Simulation summary

Ni2In-type MnCoSi (P63/mmc), on the lattice of MnCoGe
functional: LDA
density of states within about 0.2 eV of the Fermi level: 0.882 states/eV per atom
spin polarisation near the Fermi level: -19.68 %
largest spin moment on one atom: 2.155 μB
experiment: unstrained MnCoSi (TiNiSi type, Pnma): ordered moment 3 μB (for Mn, approximate)

tetragonal BaMnIrAs2 (I-4m2)
functional: PBE
density of states within about 0.2 eV of the Fermi level: 0.522 states/eV per atom
spin polarisation near the Fermi level: 5.84 %
largest spin moment on one atom: 2.652 μB

GeSn5C2 (R3m)
functional: PBE
density of states within about 0.2 eV of the Fermi level: 0.324 states/eV per atom

tetragonal GeGa2Te4 (I-4m2)
functional: LDA
density of states within about 0.2 eV of the Fermi level: 0.587 states/eV per atom